1. NaLiMg2B2N4 (space group C222): r2SCAN mean distance from Na to its 4 nearest neighbours 2.246 Å